Simulation summary

crystal, space group, system, theory, remark, result
Rh (rhodium metal), Fm-3m, "substitutional Y on the Rh site at the 1/2⟨110⟩ 60° dislocation, Burgers vector b = 1/2⟨110⟩, ξ = ⟨110⟩, glide on (111), linear defect density of 1 per 8.0 Å", DFT-PBEsol, -, "distance between Y and its closest neighboring atom in the bulk 2.7 Å; net charge on the yttrium atom from Löwdin population analysis, in the bulk -0.18 e"
Mo, Im-3m, "Y on Mo's site at the 1/2⟨111⟩ screw dislocation, Burgers vector 1/2⟨111⟩, line along ⟨111⟩, one defect per 8.1 Å of line", DFT-PBEsol, -, "distance between Y and its closest neighboring atom in the bulk 2.79 Å; net charge on the yttrium atom from Löwdin population analysis, in the bulk -0.48 e"
Cu (copper), Fm-3m, "substitutional Y on the Cu site at the 1/2⟨110⟩ 60° dislocation, Burgers vector b = 1/2⟨110⟩, ξ = ⟨110⟩, glide on (111), linear defect density of 1 per 7.6 Å", DFT-PBEsol, -, "distance between Y and its closest neighboring atom in the bulk 2.6 Å; net charge on the yttrium atom from Löwdin population analysis, in the bulk -0.84 e"
Ru (ruthenium metal), P63/mmc, "Ru-site Y at an ⟨a⟩ edge dislocation of the prismatic slip system, b = 1/3⟨11-20⟩, line direction [0001], slip plane (1-100), one defect per 8.5 Å of dislocation line", DFT-PBEsol, -, "distance between Y and its closest neighboring atom in the bulk 2.72 Å; net charge on the yttrium atom from Löwdin population analysis, in the bulk -0.29 e"
W (tungsten), Im-3m, "substitutional Y on the W site at the 1/2⟨111⟩ screw dislocation, Burgers vector b = 1/2⟨111⟩, ξ = ⟨111⟩, linear defect density of 1 per 8.2 Å", DFT-PBEsol, -, nearest-neighbor distance of Y at the dislocation core 2.76 Å; Löwdin charge on Y at the dislocation core -0.42 e; separation between the most favourable binding site and the centre of the dislocation core 1.4 Å; excess Voronoi cell volume at its preferred segregation site in the solute-free core 3.4 %
one excess Y atom in hydrogenated a-SiCN at 39 at.% H, -, "total cell charge +2, mean over cells of the lowest-energy site", DFT-r2SCAN, this method missed its lab check; the glass is a bond-switching model; charge or spin leaves the guest in some cells, nearest-neighbour distance from Y 2.21 Å
Y_i in amorphous Si4O5N2, -, "total cell charge +2, mean over cells of the lowest-energy site", DFT-r2SCAN, this method missed its lab check; a learned potential made the glass, nearest-neighbour distance from Y 2.13 Å
Y_i in amorphous Si3N4, -, "total cell charge 0, mean over cells of the lowest-energy site", DFT-r2SCAN, this method missed its lab check; a learned potential made the glass; the guest binds to a flaw of the glass in some cells; an electronic state is unsure; charge or spin leaves the guest in some cells, nearest-neighbour distance from Y 2.21 Å
Y_i in amorphous SiO2, -, "total cell charge 0, mean over cells of the lowest-energy site", DFT-r2SCAN, this method missed its lab check; a learned potential made the glass, nearest-neighbour distance from Y 2.05 Å